Computed values

CuSrGe [P2_13], Pd dopant on a Cu site, 1/8 substitution | DFT (PBEsol) (remark: doubtful: the average over energy may be far from the value at the Fermi level itself, and can even change the other way) | electronic density of states near the Fermi level (within about 0.4 eV) 0.481 states/eV per atom
Ga2AlNi6Y6 [Immm] | DFT (PBEsol) | electronic density of states near the Fermi level (within about 0.4 eV) 0.776 states/eV per atom | ΔH_mix relative to Y2Ni2Ga (Immm) and Y2Ni2Al (Immm) -0.228 meV/atom
OsLi2Cl6 [R-3], Ni dopant on a Li site, 1/8 substitution | r²SCAN+rVV10 | electronic density of states near the Fermi level (within about 0.4 eV) 0.289 states/eV per atom | electron spin polarization in an energy window around EF -96.62 % | total spin moment per cell 9 μ_B
RhCaN [P4_2/mmc], Al dopant on a Rh site, 1/8 substitution | TM | electronic density of states near the Fermi level (within about 0.4 eV) 0.436 states/eV per atom
Pt3TiSe8 [P-3m1] | r2SCAN meta-GGA (remark: doubtful: the average over energy may be far from the value at the Fermi level itself, and can even change the other way) | electronic density of states near the Fermi level (within about 0.4 eV) 0.224 states/eV per atom
Ga4CuAu3Sr2 [C222], Ge dopant on a Ga site (site 1 of 3), 1/12 substitution | N12 | electronic density of states near the Fermi level (within about 0.4 eV) 0.441 states/eV per atom
GaCo2Hf [P6_3/mmc], W dopant on a Hf site, W doping level: 12.5% | DFT (PBEsol) | electronic density of states near the Fermi level (within about 0.4 eV) 1.083 states/eV per atom
SnPd4Ca2Ge3 [P-4m2] | r²SCAN+SOC | electronic density of states near the Fermi level (within about 0.4 eV) 0.459 states/eV per atom